Computed values

alpha-BaCu₂S₂ by r2SCAN meta-GGA → density 5.68 g/cm³, energy above competing phases 10 meV/atom, cohesive energy 4.26 eV/atom
1T-ZrS₂ (space group P3̄m1, No. 164) by r²SCAN+rVV10 → density 3.76 g/cm³, energy above competing phases -55 meV/atom, cohesive energy 5.84 eV/atom [lab value: density = 3.78 g/cm³, cohesive energy = 5.98 eV per atom (heats of formation)]
Cd2Si2AsP3 (space group C2) by r2SCAN meta-GGA → density 4.26 g/cm³, energy above competing phases 3 meV/atom, cohesive energy 3.33 eV/atom
MoSi2-type Hf₂Cu (space group I4/mmm, No. 139) by r2SCAN meta-GGA → density 12.62 g/cm³, energy above competing phases -41 meV/atom, cohesive energy 5.74 eV/atom, states at Fermi level 0.47 per eV per atom
ZnGa₂O₄ spinel by r²SCAN+rVV10 → density 6.20 g/cm³, energy above competing phases -62 meV/atom, cohesive energy 4.77 eV/atom [lab value: density = 6.1544 g/cm³]
Ag₃₂Sn₇WSe₃₂ (space group Cm, No. 8) by r²SCAN+rVV10 → density 6.67 g/cm³, energy above competing phases 59 meV/atom, cohesive energy 3.24 eV/atom
NaGaP (space group C2/m, No. 12) by r²SCAN+rVV10 → density 3.25 g/cm³, energy above competing phases -4 meV/atom, cohesive energy 3.06 eV/atom
TlCu4Se3 (space group P4/mmm) by GGA-PBEsol → density 7.79 g/cm³, energy above competing phases 26 meV/atom, states at Fermi level 0.33 per eV per atom
Aurivillius-phase CaBi₂Ta₂O₉ (space group Cmc2₁, No. 36) by r2SCAN meta-GGA → density 8.55 g/cm³, energy above competing phases -25 meV/atom, cohesive energy 6.04 eV/atom
SrRh2Ga3 (space group Cmcm) by r2SCAN meta-GGA → density 7.46 g/cm³, energy above competing phases -23 meV/atom, cohesive energy 4.27 eV/atom, states at Fermi level 0.36 per eV per atom
CuSn₂Sb₃ (space group P3m1, No. 156) by r²SCAN+rVV10 → density 6.70 g/cm³, energy above competing phases 104 meV/atom, cohesive energy 3.15 eV/atom, states at Fermi level 0.46 per eV per atom
Bi₆WO₁₂ (space group R3̄, No. 148) by r²SCAN+rVV10 → density 9.38 g/cm³, energy above competing phases 16 meV/atom, cohesive energy 4.64 eV/atom
orthorhombic-I ZrO2 (space group Pbca) by r2SCAN meta-GGA → density 6.04 g/cm³, energy above competing phases 13 meV/atom, cohesive energy 7.52 eV/atom [lab value: ZrO2 (monoclinic, P21/c): cohesive energy = 7.562 eV per atom (0 K); ZrO2 (phase not stated): density = 5.75 g/cm³ (293 K)]
CdZnTeSe (space group R3m, No. 160) by r²SCAN+rVV10 → density 5.65 g/cm³, energy above competing phases 105 meV/atom, cohesive energy 2.62 eV/atom
FeGa7Al24N32 (space group Cm) by r2SCAN meta-GGA → density 3.99 g/cm³, energy above competing phases 14 meV/atom, cohesive energy 5.48 eV/atom
CrB-type VB (space group Cmcm, No. 63) by r2SCAN meta-GGA → density 5.72 g/cm³, energy above competing phases -56 meV/atom, cohesive energy 6.35 eV/atom, states at Fermi level 0.28 per eV per atom [lab value: density = 5.44 g/cm³ (CrB type, pycnometry)]
HfIn₃₁Sb₃₂ (space group P4̄3m, No. 215) by r²SCAN+rVV10 → density 5.71 g/cm³, energy above competing phases 32 meV/atom, cohesive energy 2.97 eV/atom, states at Fermi level 0.06 per eV per atom
Th₂Ni₅B₄ (space group C2/m, No. 12) by r2SCAN meta-GGA → density 9.69 g/cm³, energy above competing phases 7 meV/atom, cohesive energy 5.98 eV/atom, states at Fermi level 0.28 per eV per atom
SrNi₂(AsO₄)₂ (space group I4₁cd, No. 110) by r²SCAN+U → density 5.27 g/cm³, energy above competing phases -19 meV/atom
Sr₅Pt₂Zn₅ (space group C2/m, No. 12) by r2SCAN meta-GGA → density 5.86 g/cm³, energy above competing phases 42 meV/atom, cohesive energy 2.78 eV/atom, states at Fermi level 0.58 per eV per atom
Sr₂Ir₃O₈ (space group C2/m, No. 12) by r2SCAN meta-GGA → density 8.02 g/cm³, energy above competing phases 28 meV/atom, cohesive energy 5.28 eV/atom
InVO₄ (space group I4̄, No. 82) by r²SCAN+rVV10 → density 3.06 g/cm³, energy above competing phases 215 meV/atom, cohesive energy 5.26 eV/atom [lab value: InVO4 (phase not stated): density = 4.61 g/cm³ (crystalline phase)]
Pb₃Te₄ (space group R3̄m, No. 166) by r²SCAN+rVV10 → density 7.88 g/cm³, energy above competing phases 133 meV/atom, cohesive energy 3.02 eV/atom, states at Fermi level 0.60 per eV per atom
Sr₁₅Sc₃₂SnO₆₄ (space group Fmm2, No. 42) by r2SCAN meta-GGA → density 4.58 g/cm³, energy above competing phases 44 meV/atom, cohesive energy 6.62 eV/atom
Bi₂NiO₆ (space group P4₂/mnm, No. 136) by r²SCAN+U → density 8.38 g/cm³, energy above competing phases 13 meV/atom
ZnSnNb₂O₈ (space group P2, No. 3) by r2SCAN meta-GGA → density 6.01 g/cm³, cohesive energy 5.80 eV/atom
Cr₂TaO₆ (space group P4₂/mnm, No. 136) by r2SCAN meta-GGA → density 6.81 g/cm³, energy above competing phases 10 meV/atom, cohesive energy 6.16 eV/atom, states at Fermi level 0.22 per eV per atom
defect chalcopyrite ZnGa₂Te₄ (space group I4̄, No. 82) by r²SCAN+rVV10 → density 5.64 g/cm³, energy above competing phases -17 meV/atom, cohesive energy 2.98 eV/atom [lab value: density = 5.67 g/cm³ (defect chalcopyrite, structure assignment uncertain)]
BiCuTe₂ (space group Pnma, No. 62) by r²SCAN+rVV10 → density 7.38 g/cm³, energy above competing phases 50 meV/atom, cohesive energy 3.06 eV/atom
Y₂Co₂In (space group Immm, No. 71) by r2SCAN meta-GGA → density 6.62 g/cm³, energy above competing phases 98 meV/atom, cohesive energy 4.27 eV/atom, states at Fermi level 0.77 per eV per atom
Sr₃B₂S₆ (space group R3̄c, No. 167) by r2SCAN meta-GGA → density 3.04 g/cm³, energy above competing phases 16 meV/atom, cohesive energy 4.81 eV/atom
BiSb₃Se₆ (space group P2₁/m, No. 11) by r²SCAN+rVV10 → density 6.13 g/cm³, energy above competing phases 23 meV/atom, cohesive energy 3.02 eV/atom